Computed values

r2SCAN+rVV10 gives triclinic Br18 Cs6 In1 Pb5 (space group P-1, triclinic) a formation energy of -1.46 eV per atom.
DFT (r2SCAN) gives KNb8O14 (space group P2/m) a formation energy of -2.60 eV per atom.
DFT (r2SCAN) predicts that tetragonal Ca4 Nb1 O4 (space group I4/mmm, tetragonal) has a formation energy of -2.79 eV per atom.
r2SCAN+U gives monoclinic Au1 O6 Sb1 W1 (space group C2, monoclinic) a formation energy of -1.42 eV per atom.
r2SCAN+rVV10 gives rhombohedral Al1 Cu1 F6 (space group R-3, rhombohedral) a formation energy of -2.77 eV per atom.
DFT (r2SCAN) gives orthorhombic Ba1 O4 Re1 (space group Cmcm, orthorhombic) a formation energy of -2.32 eV per atom.
DFT (r2SCAN) predicts that monoclinic Co8 O24 Y7 (space group Cm, monoclinic) has a formation energy of -2.38 eV per atom.
DFT (r2SCAN) gives orthorhombic Hg5 Pd3 Te2 Y2 (space group Amm2, orthorhombic) a formation energy of -0.63 eV per atom.
r2SCAN+rVV10 predicts that tetragonal Ca3 Cd1 Se4 (space group I4/mmm, tetragonal) has a formation energy of -1.90 eV per atom.
hybrid DFT (HSE06) predicts that monoclinic Ba1 La1 Li1 O6 W1 (space group Pc, monoclinic) has a formation energy of -2.79 eV per atom.
DFT (r2SCAN) gives orthorhombic As1 Pd4 Zn1 (space group Pnma, orthorhombic) a formation energy of -0.41 eV per atom.
r2SCAN+rVV10 predicts that orthorhombic Cs1 Sb18 Ti16 (space group Pmm2, orthorhombic) (ISPIN = 1) has a formation energy of -0.53 eV per atom.
DFT (r2SCAN) predicts that tetragonal Ga1 N6 Sc6 (space group P4/nmm, tetragonal) has a formation energy of -1.94 eV per atom.
r2SCAN+U gives Ti2TaO6 (space group C2/m) a formation energy of -3.21 eV per atom.
hybrid DFT (HSE06) predicts that tetragonal B3 Ba5 K1 O9 Po1 (space group I4/mcm, tetragonal) has a formation energy of -2.67 eV per atom.
DFT (r2SCAN) predicts that monoclinic Ge2 Ir1 Y2 (space group C2/m, monoclinic) has a formation energy of -1.02 eV per atom.
DFT (r2SCAN) predicts that cubic La2 O7 Pt2 (space group Fd-3m, cubic) has a formation energy of -2.12 eV per atom.
r2SCAN+U predicts that Sr5Ti4O11(O2)2 (space group C2/m) has a formation energy of -3.12 eV per atom.
r2SCAN+rVV10 gives rhombohedral In3 Se4 (space group R-3m, rhombohedral) a formation energy of -0.66 eV per atom.
DFT (r2SCAN) gives rhombohedral C31 Ti30 Tm1 (space group R-3, rhombohedral) a formation energy of -0.94 eV per atom.
DFT (r2SCAN) predicts that orthorhombic Cu2S (copper(I) sulfide) (space group Cmcm, orthorhombic) has a formation energy of -0.21 eV per atom. Measurements on Cu2S (phase not stated) find a formation enthalpy of -79.5 kJ/mol.
r2SCAN+rVV10 predicts that rhombohedral Pb2LuTaO6 (lead lutetium tantalate) (space group R3, rhombohedral) has a formation energy of -2.65 eV per atom.
r2SCAN+U+rVV10 gives monoclinic Ni3 O15 Se4 (space group C2/c, monoclinic) a formation energy of -0.86 eV per atom.
hybrid DFT (HSE06) predicts that rhombohedral Dy1 K1 S2 (space group R-3m, rhombohedral) has a formation energy of -2.08 eV per atom.
r2SCAN+rVV10 predicts that orthorhombic Mg4 S1 Te3 (space group Pmm2, orthorhombic) has a formation energy of -1.15 eV per atom.
DFT (r2SCAN) predicts that MoTc2Al (space group Fm-3m) has a formation energy of -0.30 eV per atom.
r2SCAN+rVV10 predicts that beta-silver telluride has a formation energy of -0.08 eV per atom. Measurements on Ag2Te (P21/c) find a formation enthalpy of -36 kJ/mol (298.15 K).
vdW-DF3-opt2 predicts that orthorhombic Ge1 Se2 Sn1 (space group Pmc21, orthorhombic) has a formation energy of -0.35 eV per atom.
DFT (r2SCAN) predicts that tetragonal Ga1 Pt2 Zn1 (space group P4/mmm, tetragonal) has a formation energy of -0.59 eV per atom.
DFT (r2SCAN) gives monoclinic Ag6 F36 Tl1 V5 (space group C2/m, monoclinic) a formation energy of -2.38 eV per atom.
r2SCAN+rVV10 gives InAl2Sb3 (space group P63mc) a formation energy of -0.21 eV per atom.
HSEsol predicts that rhombohedral As26 Cu1 I1 In26 (space group R3m, rhombohedral) has a formation energy of -0.32 eV per atom.